AlLuO3 (space group No. 155), with the lattice vectors of ScAlO3 / optB86b-vdW / electron effective mass: 0.48 mₑ